| Compound | Case | Functional | Remark | log10 of the forward rate constant from the adsorbed state (s⁻¹) at 250 °C |
|---|---|---|---|---|
| dried amorphous SiO2, with strained, exposed Si and 1.4 free OH per nm² | reaction [C6H6N]* + Ru(tmm)(CO)3 → [C6H6N]Ru(tmm)(CO)2* + CO (Ru(tmm)(CO)3 = tricarbonyl(trimethylenemethane)ruthenium) at a full inhibitor layer of aniline (bound by aniline → C6H6N* + H*; 1.4 per nm²), less one molecule per cell,, 1.45 nm² cell, gas at 10 Pa | transition-state theory on optB88-vdW//r²SCAN+rVV10 | not checked against measurements; an unconfirmed saddle; one patch of a glass that a learned potential made; the slab has a lower form; with estimated vibrations | -6.8 |